First-principles data

Rh2Si(110) slab in #62, outer planes as cut: Rh/Si/Si/Rh at depths of 0.0/0.2/0.4/0.6 Å, axes: 5.5 × 3.9 × 7.4 Å by rev-vdW-DF2 (remark: not checked against measurements) -> work function 4.79 eV
molybdenum disilicide in #139, substitutional Ru on the Mo site at a stacking fault on the (110) plane, displacement vector 1/4[1-11] by PBEsol on r²SCAN geometries (remark: not checked against measurements) -> segregation energy (on the site nearest the fault plane, negative if bound) -0.071 eV
Hf(CH3NCH2)(a) → Hf(a) + CH3NCH2(a) on the (100) face of HfN exposing both Hf and N by r²SCAN+rVV10//rev-vdW-DF2 (remark: the same calculation in rev-vdW-DF2 missed its lab check; the program warned about an electronic state) -> activation barrier from the adsorbed reactant 1.53 eV
the reaction MoO(PhEt)* → MoO* + PhEt* on Mo(111), PhEt: ethylbenzene by RPBE//rev-vdW-DF2 (remark: this method puts whole depositions too far uphill) -> reaction energy (each species adsorbed separately) 0.34 eV
uncovered (111) face of copper, C atom (in C6H15InN; bonded to 2 H and 2 C) of reacted (3-dimethylaminopropyl)dimethylindium (split into C6H15InN (on Cu) and CH3 (on Cu)), coverage 1.14 × 10¹⁴ cm⁻² by RPBE ΔSCF on r²SCAN+rVV10 geometries (remark: not checked against measurements; other products may be lower) -> core-level C 1s binding-energy shift (relative to C bonded to 2 H and 2 C in gaseous InMe2(dmp), after adding the adsorbate-free surface's work function) -1.04 eV
a-Si3N4 surface bearing 4.3 NH2 groups and 4.3 NH groups per nm², reaction RuCpEt(CO)2 → RuC9H10O2* (in which the surface's Si-N bond parts; RuCpEt(CO)2 = dicarbonyl(cyclopentadienyl)(ethyl)ruthenium) at a full inhibitor layer of acetylacetone (enol) (bound by Hacac + NH2* → C5H7O2* + NH3; 3.4 per nm²), supercell area of 1.16 nm² by r²SCAN+rVV10 (remark: not checked against measurements; from a constrained structure, not a true saddle; its edge-sharing tetrahedra may be unusually reactive; one patch of a glass that a learned potential made; the slab has a lower form) -> transition-state energy (relative to the separated reactants) 4.71 eV, activation barrier (from the adsorbed state) 5.38 eV, shift of the transition-state energy by the inhibitor (inhibited less uninhibited surface, each at its best site) 4.35 eV
zinc-blende GeSi, interstitial Pt atom by DD-RSH-CAM (remark: this charge state isn't settled) -> distance from the Pt atom to its nearest neighbour, Si (charge +2) 2.37 Å, distance from the Pt atom to its nearest neighbour, Si (charge 0) 2.38 Å
elementary step CH2CH* + * → C2H2* + H* on Pt(111) by harmonic transition-state theory on r²SCAN+rVV10//rev-vdW-DF2 (remark: the same calculation in rev-vdW-DF2 missed its lab check on barriers) -> log10 of the forward rate constant in s⁻¹ (200 °C) 6.8, log10 of the forward rate constant in s⁻¹ (300 °C) 7.9, log10 of the forward rate constant in s⁻¹ (400 °C) 8.7, log10 of the backward rate constant in s⁻¹ (300 °C, per site at unit coverages) 5.2
Ta2B in I4/mcm by r²SCAN+rVV10//rev-vdW-DF2 (remark: not checked against measurements; has imaginary modes) -> harmonic free energy of formation at 200 °C -0.592 eV/atom, harmonic free energy of formation at 300 °C -0.589 eV/atom, harmonic free energy of formation at 400 °C -0.587 eV/atom
capture of a free electron by vapor-phase Ni(CO)(PF3) with dissociation to Ni(CO)⁻ + PF3 by B2GP-PLYP-D3(BJ)//ωB97X-D3(BJ) (remark: not checked against measurements) -> thermochemical threshold energy at 0 K 1.08 eV
first-order saddle point on the gas-phase protolysis pathway from MoCl5 + H2O2 to Mo(OOH)Cl4 + HCl, on the doublet potential energy surface by ωB97X-D3(BJ) -> H-Cl distance (forming bond) 1.44 Å, H-Cl Mayer bond order (forming bond) 0.65
gaseous SnH2(NH3), name: amminedihydridotin by binary-encounter-Bethe (BEB) theory on Hartree-Fock orbitals with an ωB97M-V threshold (remark: not checked against measurements) -> electron-impact ionization rate coefficient (Maxwellian electrons, kT = 2 eV) 1.1e-15 m³/s, electron-impact ionization rate coefficient (Maxwellian electrons, kT = 3 eV) 5.6e-15 m³/s, electron-impact ionization rate coefficient (Maxwellian electrons, kT = 5 eV) 2.4e-14 m³/s, electron-impact ionization rate coefficient (Maxwellian electrons, kT = 10 eV) 8.9e-14 m³/s
amorphous Al2O3 with 7.2 OH/nm², reaction O-H* + MoO2Cl2 → O-MoO2Cl* + HCl at a full inhibitor layer of CF3COOH (bound by CF3COOH + OH* → C2O2F3* + H2O; 3.6 per nm²), less one molecule per cell,, supercell area of 1.11 nm² by optB88-vdW//r²SCAN+rVV10 (remark: not checked against measurements; one patch of a glass that a learned potential made; the slab has a lower form) -> transition-state energy (relative to the separated reactants) -0.28 eV, activation barrier (from the adsorbed state) 0.88 eV, reaction energy (from the separated reactants to the adsorbed products) -0.65 eV, reaction energy (from the separated reactants to the separated products) -0.21 eV
tungsten disilicide in #139, interstitial Al atom by PBEsol on r²SCAN geometries (remark: not checked against measurements; may not be converged with the cell's size; it pushes an atom of Si off its site) -> solution energy (against bulk Al) 5.97 eV
clean (110) facet of W, reaction MoF6 → MoF5* + F* at a full inhibitor layer of acetic acid (bound by AcOH → C2H3O2* + ½ H2; 7.4 per nm²), less one molecule per cell,, supercell area of 1.48 nm² by optB88-vdW//r²SCAN+rVV10 (remark: not checked against measurements; a product has no bond to the surface, and might desorb) -> reaction energy (from the separated reactants to the adsorbed products) -2.03 eV
indium phosphide, Ga incorporated on the P sublattice, total magnetic moment 2 μB for q = +2 and 3 μB for q = +1 by HSE06 (remark: one charge is never the lowest (negative U); the same atoms are lower as another defect; the spin is unsure; such values missed their lab check) -> effective phonon energy (charge +2, along the +2/+1 configuration coordinate) 8 meV, relaxation energy (charge +1, from the geometry of charge +2) 0.67 eV, Huang Rhys factor (charge +1, from the geometry of charge +2) 37, effective phonon energy (charge +1, along the +2/+1 configuration coordinate) 17 meV, emission width at 0 K (electron capture at charge +2) 0.23 eV
AlN(0001) slab with a mixed top termination of 75% Al–NH2 and 25% Al–NH3, surface Al atom (bonded to 3 N, and to Cl of the adsorbate; 1.9 Å below the adsorbate-free surface's top heavy atom) beside reacted Si2Cl6 (split into Cl5H2NSi2 (with NH2 from the slab, with no bond to the surface) and Cl (on Al)), coverage 1.00 × 10¹⁴ cm⁻² by PBEsol ΔSCF on r²SCAN+rVV10 geometries (remark: its lab check passed, but had no case like this; the slab has an unscreened polarization field; the slab's own field lowers the top's lines by roughly 0.55 eV against the substrate's; its calibration, in a metal, may not carry over; other products may be lower) -> core-level Al 2p3/2 binding energy (from the vacuum level of the adsorbate-free surface, calibrated to one measured line) 77.39 eV
amorphous-phase InGaZnO4, O atom (bonded to 2 In and 1 Ga at 1.95 to 2.13 Å), pristine structure from quench run 8 by HSE06 on r²SCAN geometries (remark: such values missed their lab check; a learned potential made the glass) -> quadrupole coupling C_Q of ¹⁷O 3.11 MHz
CH2OH adsorbed at the Si-terminated (011) face of MnP-structured RhSi, with axes b < a < c by RPBE//rev-vdW-DF2 (remark: the same calculation in rev-vdW-DF2 missed its lab check) -> formation energy (against CH4(g), H2O(g) and H2(g)) 1.40 eV
aqueous cleavage of the Si-O bond of Si(OSi(OH)3)2F-OSi(OH)3 (a cluster model of SiO2) by HF with H3O⁺, associative route in 1 M pre-associated etchant with 3 extra explicit solvent waters by ωB97M-V/SMD//B3LYP-D4 (remark: this method missed its lab check; in ωB97M-V/SMD it lies below a neighboring minimum, so is no barrier from that side) -> Gibbs energy of the second transition state relative to the separated reactants (Si-O breaks and H transfer, 25 °C) 50.8 kJ/mol
the gas-phase reaction CoCl2(tmeda) + HF → CoFCl(tmeda) + HCl, tmeda: tetramethylethylenediamine by ωB97M(2)//PBE0-D3(BJ) (remark: not checked against measurements; the saddle lies below the separated products; the barrier from the reactants' complex may be much higher) -> activation enthalpy at 298 K (one step, from separated reactants) 15.9 kJ/mol
polar orthorhombic (Pca21) HfO2 with Mg on 3.12% of the cation sites and compensating vacancies on 1.56% of the O sites, (001) film at +2% biaxial strain, one quasi-random Hf31MgO63 cell by HSE06 on r²SCAN+rVV10 geometries (remark: not checked against measurements) -> computed band gap (counting any defect levels) 5.35 eV
amorphous indium gallium zinc oxide with an atomic ratio of In:Ga:Zn = 3:1:1, In atom (bonded to 5 O; 2.64 Å from the defect) at interstitial H (charge +1; as a hydroxyl; nearest metals Zn at 2.4 Å, Zn at 2.4 Å, In at 2.6 Å, Zn at 2.8 Å and Zn at 2.9 Å) by r2SCAN (remark: not checked against measurements; a learned potential made the glass; without the cell's charged background, about 0.2 eV higher per unit of positive charge; with the core hole its sign may differ) -> initial-state In 1s binding-energy shift (relative to its element's mean in the defect-free film) 0.61 eV, initial-state In 1s binding-energy shift (relative to the same atom without the defect) 0.17 eV
the reaction Ni(iPr-amd)2* → Ni(CH3CH(CH2)NC(CH3)NCH(CH3)CH3)(iPr-amd)* + H* on Al/Ni-terminated NiAl(110) precovered with 2.4 CH3 per nm², 1.64 nm² cell, iPr-amd: N,N'-diisopropylacetamidinate by harmonic transition-state theory on rev-vdW-DF2 (remark: this method missed its lab check on clean surfaces' barriers; may be too fast, as any rise to the separated fragments isn't counted) -> log10 of the forward rate constant in s⁻¹ (200 °C) 2.5, log10 of the forward rate constant in s⁻¹ (300 °C) 4.3, log10 of the forward rate constant in s⁻¹ (400 °C) 5.6